DFT results

[WC] NiPdScCd in #216 (remark: without LO-TO splitting): maximum zone-center phonon frequency (no LO-TO splitting) = 233 1/cm
[DFT (r2SCAN)] AgNiSrSi in #160: V/N = 20.7 Å³ per atom
[PET-OMat-S (machine-learned potential)] Ni₆PtCr in #123: elastic Debye temperature θD = 417.9 K
[DFT (r2SCAN)] Ga₂PdCaGe in #107: cell parameter a = 4.103 Å, unit-cell edge length c = 11.34 Å, crystal density = 6.237 g/cm³, mean distance to the closest neighbouring atom = 2.634 Å
[DFT (r2SCAN)] RuBiK₂O₆ in #225 (remark: doubtful: two programs disagree under PBEsol): Poisson's ratio (Voigt–Reuss–Hill average) = 0.140, isotropic aggregate VP = 4.797 km/s
[SevenNet-0 (machine-learned potential)] Ni₄Pd₅ in #71, +2% uniaxial strain along [100]: energy difference ΔE with respect to the unstrained lattice = 0.911 meV/atom, uniaxial stress (+ tensile, − compressive) = 0.741 GPa
[DFT (r2SCAN)] B2 AlFe, +2% uniaxial strain along [110], other dimensions held (remark: doubtful: the run may have ended in a false, metastable or unconverged electronic or spin state): total magnetic moment per atom = 0.87 Bohr magnetons per atom
[DFT (PBEsol)] CoMoSi₄ in #166: V/N = 14.0 Å³ per atom
[PBEsol+SOC] Ni₂NpGe₂ in #139 (remark: not the ground state): density of states within about 0.2 eV of the Fermi energy = 1.699 states/eV per atom, largest atomic spin magnetic moment = 3.065 Bohr magnetons, maximum absolute local orbital moment = 3.379 Bohr magnetons
[SCAN] Zr₈C₄O in #115: density of states within about 0.4 eV of the Fermi energy = 0.489 states/eV per atom
[DFT (r2SCAN)] Ti2ScN in R-3m: elastic stiffness coefficient c13 = 48.19 GPa, elastic stiffness coefficient c33 = 261.0 GPa, elastic stiffness coefficient c44 = 31.57 GPa, Poisson's ratio (Voigt–Reuss–Hill average) = 0.288, isotropic aggregate VP = 6.938 km/s, transverse sound velocity vt of the polycrystalline aggregate = 3.783 km/s
[WC] VHf2TaSi4 in Pmmm, at 6 GPa: density of states within about 0.2 eV of the Fermi energy = 0.495 states/eV per atom